Simulation summary

WAl5 [#2], v_W^{×} center, 36-atom cell, W-rich by r²SCAN → defect formation energy 2.68 eV
HfZr6In [#187], v_Zr^{×} center (site 2 of 2), 24-atom cell by GGA-PBEsol → density of states within about 0.4 eV of the Fermi level 1.113 states/eV per atom
Y2CuS2Te2O14 [P-1] by GGA-PBEsol → largest spin moment on one atom 0.615 μB
Pd5SnSe2 [#139], nanosheet, 2 layers by r²SCAN → work function 5.01 eV
VIr2Zn(1 1 0) [#123], 7.9 Å film by r²SCAN → mean distance to the nearest neighbour 2.542 Å, distance between the film's outermost nuclei 6.435 Å, shortest distance between two atoms 2.448 Å
Au6Zn8Sn [#148] by HSE → density of states within about 0.4 eV of the Fermi level 0.220 states/eV per atom
ordered Hf0.75Zr0.25S2 [#166], nanosheet, 2 layers by rMGGAC → calculated smallest direct gap 1.750 eV
ordered Li4OBr1.5Cl0.5 [#38] by vdW-DF3-opt2 → volume 14.5 Å³/atom
In3SnBi(1 1 0) [#12], 8.3 Å film by TASK → density of states within about 0.2 eV of the Fermi level 0.290 states/eV per atom
AuAl [#193] by HSEsol → calculated band gap 0.00 eV; vs experiment: AuAl (phase not stated): band gap 0 eV (metallic, no gap)
BaZn2Bi2 [#139], v_Bi^{×} center, 25-atom cell, from the pure elements by AM05 (remark: doubtful: it includes the strain energy of another functional's geometry) → defect formation energy 1.50 eV
ordered Mg0.5Zn0.5S(0 0 1) [#62], 13.7 Å film by r²SCAN → surface energy 0.57 J/m2
Pd3In [#59] by HISS → density of states within about 0.4 eV of the Fermi level 0.254 states/eV per atom
Cr3Si-type Ti3Pt by AM05 → density of states within about 0.4 eV of the Fermi level 1.201 states/eV per atom
Fe2Pt2Ni5, (100) film, about 12 Å thick (on the ordered crystal's own axes) by HISS → calculated band gap 0.00 eV
V4AuSiC2 [P-6m2] by vdW-DF-C09 → density of states within about 0.2 eV of the Fermi level 0.666 states/eV per atom
spinel zinc gallate, Ti_Zn center, 12.5% Ti by GGA-PBEsol (remark: doubtful: the moment doesn't fit the electron count, so bands are partly filled on this k-mesh) → net spin moment of the cell 1.284 μB, largest spin moment on one atom 0.752 μB
LaPt4Zn2Al(10-10) [#166], 6.2 Å film by HSE (remark: doubtful: it includes the strain energy of another functional's geometry) → surface energy 1.43 J/m2
magnesium molybdate [#125] by SCAN+rVV10 → mean electron mass 1.36 m_e
SrLaAuSTe2(0 1 0) [#63], 7.2 Å film by GGA-PBEsol → electron affinity 3.23 eV
CuAu-type copper indium sulfide, Mo_In center, 1 in 8 by r2SCAN+D3(BJ)-ATM → net spin moment of the cell 1 μB, largest spin moment on one atom 0.695 μB
Ba2TiMnSe6 [#164] by TM → net moment 0.28 μB/atom
GaAl2BP4 [P3m1], (11-20) surface, 5.5 Å film by HSE → surface energy 0.74 J/m2
Li3NdBi2(10-10) [#164], 8.1 Å film by GGA-PBEsol → surface energy 0.86 J/m2
ZrAgZn2(1 1 0) [#225], 4.5 Å film by HSE → calculated band gap 0.00 eV
ordered Mg4Ag3Al0.5Ga0.5 [#139] by GGA-PBEsol → volume 18.0 Å³/atom
lead(II,IV) oxide [#55], Cu_Pb center (site 2 of 2), 1 in 12 by GGA-PBEsol → net spin moment of the cell 1 μB, largest spin moment on one atom 0.527 μB
TiNb2Mo [#225], W_Nb center, 1 in 32 by r2SCAN+rVV10 → density of states within about 0.4 eV of the Fermi level 1.326 states/eV per atom
Mg2Sn3O8 [C2/m] by G0W0+BSE → refractive index at 589 nm with excitons 1.882
Ca2IrAgC [#123], Xe_i^{×} center, 30-atom cell by r²SCAN → largest shift of a host atom 0.962 Å
Cu4Hg2SnPbSe8 [#44] by optB88-vdW → density of states within about 0.4 eV of the Fermi level 0.405 states/eV per atom
L12 TiPd3 [#221] by optB88-vdW → density of states within about 0.4 eV of the Fermi level 0.924 states/eV per atom